formula  symmetry  system  functional  remark  result
alpha-quartz SiO2  -  F-vacancy pair (F_O–V_O), N↑ − N↓ equivalent to 1 μB at q = 0 and 0 μB at q = -1, higher-lying local minimum at q = 0  DFT (r2SCAN)  it has rearranged away from the named sites  ΔQ in the one-dimensional configuration coordinate diagram (0/-1) 7.30 amu^½ Å; maximum displacement of any atom between the q = 0 and q = -1 geometries 0.73 Å
clean Ge(001)-(2×1) under −3.0% biaxial strain  -  neutral Bi atom on Ge's site, 1.20 nm² simulation cell  RPBE//r2SCAN+rVV10  r2SCAN+rVV10 missed its lab check  energy of the atom in the second layer relative to the ninth layer -1.26 eV; E(layer 3, between dimer rows) − E(layer 9) -0.39 eV; segregation energy from the ninth to the fourth atomic layer (between the dimer rows), negative if favourable -0.34 eV; E_seg, 9th → 4th layer, under a dimer row (negative if favorable) -0.29 eV; E_seg, 9th → 6th layer (negative if favorable) -0.14 eV
added W atom in a-GeSe  -  charge state +3, E_F at midgap, averaged over the lowest-energy site of each cell  r2SCAN+rVV10 on r2SCAN geometries  not checked against measurements; a learned potential made the glass  solution energy relative to bulk W 1.91 eV; formation energy with μ_W set to the energy of an isolated W atom -6.45 eV
Si-doped GaP (F-43m, 3.9×10²⁰ cm⁻³, 1.56% of Ga sites substituted)  -  periodic charge-neutral doping, pristine r2SCAN lattice constants, SOC not included  LAK on r2SCAN geometries  not checked against measurements  free electrons per dopant 1
Si dangling bond (backed by three O) with added Br near the interface of SiO2 on Si0.75Ge0.25(110) strained to Si  -  a-SiO2 side of interface 2, d = 4.3 Å  DFT (r2SCAN)  one site in one model; the site was built around H, so may be tight; a lower structure may be missing; not checked against measurements  energy released on binding a free Br atom, with the defect in charge state 0 both before and after 3.96 eV; energy cost of removing the bound Br as a free atom with the Fermi energy at the valence band edge E_v of Si0.75Ge0.25 3.67 eV; Br binding energy relative to the gas-phase atom (positive when bound, E_F midway between the VBM and CBM of Si0.75Ge0.25) 3.94 eV; Br binding energy E_b (free-atom reference, positive if bound, E_F at the Si0.75Ge0.25 CBM) 3.96 eV
Al(Me-amd)(ads) → Al(ads) + Me-amd(ads) on Cu(111)  -  Me-amd: N,N'-dimethylacetamidinate  RPBE//rev-vdW-DF2  DFT didn't follow the whole path  E_a from the adsorbed reactant 2.27 eV
WC  P-6m2  La on W's site, rich limits set by the pure elements or spontaneous vacancies, ignoring other compounds  RPBE on r2SCAN geometries  not checked against measurements; may not be converged with the cell's size  heat of solution of bulk lanthanum at the W-rich limit 6.82 eV; heat of solution of bulk lanthanum at the C-rich limit 6.42 eV
rutile (TiO2)  -  Cr incorporated on the Ti sublattice (Cr_Ti), spin-polarized, total moment 0 μB at charge state +2 and 1 μB at charge state +1  DFT (r2SCAN)  a lower electronic state was found; depends on the cell's size; such barriers missed their lab check, and real ones can be far lower  Marcus barrier for electron capture in charge state +2 0.26 eV
Si  -  Zn-Na pair (Zn_Si–Na_i), charge 0, spin 1/2, about Cs symmetry, nucleus: Si with 4 Si at 2.35 to 2.36 Å, 6.05 Å from the atom with the most spin, mean of 2 alike  PBEsol on HSE06 geometries  probably depends on the cell's size  spin density integrated over the atom's Voronoi cell 0.022 electrons
interstitial O near the interface of amorphous Al2O3 on amorphous InGaZn4O7  -  0.1 Å into the amorphous Al2O3 from interface 1, bonded to 2 O at charge +2, bonded to 2 Al + 3 Zn at charge -2  hybrid DFT (HSE06)  one site in one model; a metastable level; the glass itself may hold the carrier; not converged with the cell's size; its depth differs with its charge; this method missed its lab check; includes rebonding  vertical CTL (+1 → 0) referenced to the VBM of a-InGaZn4O7 2.26 eV; relaxation energy after the vertical transition from charge +1 to 0 1.63 eV; ΔQ = (Σ m_i ΔR_i²)^½ between charge states +1 and 0 21.0 amu^½ Å
splitting of CCHCH2CCCHCHC* into CCH2CHC* and CCHCHC* on the (211) face of rhodium with preadsorbed oxygen at 5.6 × 10¹⁴ cm⁻²  -  periodic surface cell of 1.07 square nanometres  harmonic transition-state theory on r2SCAN+rVV10//rev-vdW-DF2  the same calculation in rev-vdW-DF2 missed its lab check on clean surfaces' barriers; the layer rearranges into a higher form than its reference, and a lower one may exist; the barrier may be too high, as the path starts above the reactants' lowest state; the saddle has no imaginary mode on a rigid slab; the surface itself rearranges; the search may have missed a lower arrangement of the layer; the slab's lower magnetic state isn't used  log10(k_rev/s⁻¹) at 300 °C, per site at unit coverages -2.4
polar orthorhombic (Pca21) ZrO2 with Sc on 12.5% of the cation sites and W on 6.25% of the cation sites  -  stress-free, one quasi-random Zr26Sc4W2O64 cell, uniform polarization reversal with oxygen crossing the cation planes, through Pbcm  HSE06 on r2SCAN+rVV10 geometries  not checked against measurements  polarisation switching barrier 177.9 meV per formula unit